DFT results

Formula & Symmetry & Case & Theory & Remark & Result \\
\hline
vysotskite (PdS) & P42/m & (100) surface, ending in Pd over 2 S & r2SCAN & - & work function 5.65 eV \\
monoclinic calcium copper germanide (Ca₂CuGe₂) & C2/m & (201̄)-oriented surface, terminated by Ca over CaGe & r2SCAN & - & outward shift δz of outer Ca atoms with respect to mid-slab -0.01 Å \\
4H-SiC & P6₃mc & F interstitial defect (Fᵢ) & DD-RSH-CAM & - & (+1/−1) charge transition level above the VBM 1.12 eV; (+1/−1) charge transition level below the CBM 2.24 eV \\
diamond-cubic Ge & - & complex of S at a substitutional site and Sb at a substitutional site (S_Ge–Sb_Ge) & HSE06 & - & total magnetic moment in charge state +1 0 μB \\
tetragonal Cu₂AgPSe₄ & I4̄2m & vacant Ag site (Va_Ag) & HSE06 & - & (0/−1) charge transition level above the VBM 0.04 eV; (0/−1) charge transition level below the CBM 1.21 eV \\
orthorhombic MgSiN₂ & Pna2₁ & N-on-Si antisite defect (N_Si) & r2SCAN with HSE06 band edges & - & spectral width of the emission at T = 300 K (h⁺ capture, initial q = -1) 0.66 eV \\
pyrite-type ZnO₂ & - & - & r2SCAN with HSE06 band edges & - & p-type doping limit above the VBM -0.59 eV; depth of the n-type pinning level below EC 2.55 eV \\
InNbO3 & R-3 & (0001) surface, ending in In over 3 O, from the bulk band edges & HSE06 & - & ionisation energy 4.52 eV \\
cubic TiSiO₄ & F4̄3m & Co-on-Ti substitution (Co_Ti) & HSE06 & further charges may be stable & (0/−1) charge transition level above the VBM 2.31 eV; (0/−1) charge transition level below the CBM 3.55 eV; (−1/−2) charge transition level above the VBM 4.83 eV; (−1/−2) charge transition level below the CBM 1.02 eV \\
cubic BAs & F-43m & interstitial H next to interstitial H & HSE06 & shallow levels aren't counted & sole stable charge state q 0 e \\
tetragonal SiO₂ & I4̄2d & Li interstitial defect (Liᵢ) & r2SCAN with HSE06 band edges & further charges may be stable & number of unpaired electrons per defect of charge +1 0.00; number of unpaired electrons per defect of charge 0 1 \\
tetragonal TaGdNaKO₅ & P4/nmm & neutral vacant Ta site (Va_Ta), Ta-rich growth conditions & r2SCAN & - & defect formation enthalpy ΔHf 14.76 eV \\